Computed values

Compound, Symmetry, Case, Functional, Theoretical energy gap [eV]
orthorhombic BaCa2Pb, Cmcm, -, DFT-HSE06, 0.0
Pb4CdTe5, C2/m, at 1.5 GPa, DFT-HSE06, 0.7